DFT results

crystal & symmetry & method & average Bader volume of Ca [Å3] & average Bader volume of La [Å3] & average Bader volume of Sb [Å3] & average Bader volume of O [Å3] \\
\hline
monoclinic Ca$_2$LaSbO$_6$ & P2$_1$/c & r2SCAN & 12.2 & 18.4 & 9.0 & 14.7 \\